Simulation summary

compound, case, theory, remark, result
solid Co(C15H26P)(CO) (C15H26P has SMILES CCP(CC)CC[c-]1c(C)c(C)c(C)c1C), "molecular crystal, space group P212121, 4 formula units per primitive cell", r²SCAN-D4//rev-vdW-DF2, the same calculation in rev-vdW-DF2 missed its lab check on differences between like compounds, "static sublimation energy without vibrational contributions 106.8 kJ mol⁻¹; latent heat of sublimation at 298 K, estimated by subtracting 2RT from the static energy 101.8 kJ mol⁻¹; van der Waals (D4) contribution to the static-lattice sublimation energy 70.2 kJ mol⁻¹"
the sublimation 1/2 Ga2(OtBu)6(s) → GaC12H27O3(g), "molecular crystal, space group P-1, 1 formula unit per primitive cell, hypothetical packing copied from the In analogue, an ordered model of a disordered crystal", r²SCAN+rVV10//rev-vdW-DF2, the same calculation in rev-vdW-DF2 missed its lab check on differences between like compounds, static sublimation energy without vibrational contributions 177.8 kJ mol⁻¹; enthalpy of sublimation at 298 K 173.1 kJ mol⁻¹
solid In(hfac)(Me)2, "molecular crystal, space group I41/a, 8 formula units per primitive cell, an ordered model of a disordered crystal", rev-vdW-DF2, "this method missed its lab check on differences between like compounds; the volume may be wrong, to judge by measurements; a free molecule has an imaginary mode; this functional's sublimation energies depend on the pseudopotentials", static sublimation energy without vibrational contributions 89.8 kJ mol⁻¹; enthalpy of sublimation at 298 K 83.5 kJ mol⁻¹; cohesive energy of the crystal relative to unrelaxed molecules 100.5 kJ mol⁻¹; monomer relaxation energy E(optimized) − E(crystal geometry) -10.7 kJ mol⁻¹
the sublimation 1/2 Zn2(C10H24N3O)2(Et)2(s) → ZnC12H29N3O(g) (C10H24N3O has SMILES CN(C)CC([O-])(CN(C)C)CN(C)C), "molecular crystal, space group P-1, 1 formula unit per primitive cell", rev-vdW-DF2, this method missed its lab check on differences between like compounds; this functional's sublimation energies depend on the pseudopotentials, static sublimation energy without vibrational contributions 131.7 kJ mol⁻¹; enthalpy of sublimation at 298 K 127.5 kJ mol⁻¹
sublimation 1/2 Al2(C5H8N3)2(Me)4(s) → AlC7H14N3(g) (C5H8N3 has SMILES C1CN2CC[N-]C2=N1), "molecular crystal, space group P-1, 2 formula units per primitive cell, an ordered model of a disordered crystal", r²SCAN+rVV10//rev-vdW-DF2, the same calculation in rev-vdW-DF2 missed its lab check on differences between like compounds, "static sublimation energy without vibrational contributions 215.8 kJ mol⁻¹; latent heat of sublimation at 298 K, estimated by subtracting 2RT from the static energy 210.9 kJ mol⁻¹"
solid Rh(hfac)(C2H4)2, "molecular crystal, space group Pnma, 4 formula units per primitive cell", r²SCAN-D4//rev-vdW-DF2, the same calculation in rev-vdW-DF2 missed its lab check on differences between like compounds, static sublimation energy without vibrational contributions 91.5 kJ mol⁻¹; enthalpy of sublimation at 298 K 86.0 kJ mol⁻¹; van der Waals (D4) contribution to the static-lattice sublimation energy 56.2 kJ mol⁻¹
"solid Sn(C6H12NS2)2(C4H9)2 (C6H12NS2 has SMILES CCCCN(C)C(=S)[S-], C4H9 has SMILES [CH2-]CCC)", "molecular crystal, space group C2/c, 2 formula units per primitive cell", r²SCAN-D4//rev-vdW-DF2, the same calculation in rev-vdW-DF2 missed its lab check on differences between like compounds, static sublimation energy without vibrational contributions 167.8 kJ mol⁻¹; enthalpy of sublimation at 298 K 164.8 kJ mol⁻¹; van der Waals (D4) contribution to the static-lattice sublimation energy 108.9 kJ mol⁻¹
solid Pd(C8H11O2)2 (C8H11O2 has SMILES CC(=O)C1=C([O-])CCCC1), "molecular crystal, space group Pbca, 4 formula units per primitive cell", rev-vdW-DF2, this method missed its lab check on differences between like compounds; this functional's sublimation energies depend on the pseudopotentials, "static sublimation energy without vibrational contributions 166.8 kJ mol⁻¹; latent heat of sublimation at 298 K, estimated by subtracting 2RT from the static energy 161.8 kJ mol⁻¹; cohesive energy of the crystal relative to unrelaxed molecules 169.3 kJ mol⁻¹; monomer relaxation energy E(optimized) − E(crystal geometry) -2.5 kJ mol⁻¹"
solid Co(iPr-amd)2, "molecular crystal, space group C2/c, 2 formula units per primitive cell, an ordered model of a disordered crystal", r²SCAN+rVV10//rev-vdW-DF2, the same calculation in rev-vdW-DF2 missed its lab check on differences between like compounds, static sublimation energy without vibrational contributions 127.2 kJ mol⁻¹; enthalpy of sublimation at 298 K 123.2 kJ mol⁻¹
solid In(C13H20N2O2)Cl (C13H20N2O2 has SMILES CC([O-])=CC(C)=NCCCN=C(C)C=C(C)[O-]), "molecular crystal, space group P-1, 4 formula units per primitive cell", PBE0-D4//rev-vdW-DF2, the same calculation in rev-vdW-DF2 missed its lab check on differences between like compounds, "static sublimation energy without vibrational contributions 142.8 kJ mol⁻¹; latent heat of sublimation at 298 K, estimated by subtracting 2RT from the static energy 137.8 kJ mol⁻¹; van der Waals (D4) contribution to the static-lattice sublimation energy 130.6 kJ mol⁻¹"
sublimation Ga2(hmds)2(C7H17N2)2H2(s) → Ga2(hmds)2(C7H17N2)2H2(g) (C7H17N2 has SMILES CN(C)CC(C)(C)C[NH-]), "molecular crystal, space group P21/c, 2 formula units per primitive cell", r²SCAN+rVV10//rev-vdW-DF2, the same calculation in rev-vdW-DF2 missed its lab check on differences between like compounds, "static sublimation energy without vibrational contributions 184.3 kJ mol⁻¹; latent heat of sublimation at 298 K, estimated by subtracting 2RT from the static energy 179.3 kJ mol⁻¹"
"solid Ru(C10H14)(C10H8) (C10H14 has SMILES CC1=CCC2C=CCC1C2, C10H8 has SMILES c1ccc2ccccc2c1)", "molecular crystal, space group P21/c, 4 formula units per primitive cell", PBE0-D4//rev-vdW-DF2, the same calculation in rev-vdW-DF2 missed its lab check on differences between like compounds, "static sublimation energy without vibrational contributions 114.2 kJ mol⁻¹; latent heat of sublimation at 298 K, estimated by subtracting 2RT from the static energy 109.3 kJ mol⁻¹; van der Waals (D4) contribution to the static-lattice sublimation energy 129.4 kJ mol⁻¹"